Simulation summary

[HSE06] periclase (MgO), Co dopant on a Mg site (Co(Mg)), charge -1, spin 1, about Oh symmetry, nucleus: Co with 6 O at 2.21 Å, part of the defect and with the most spin (remark: not checked against measurements): quadrupolar coupling constant CQ of ⁵⁹Co = 0.00 MHz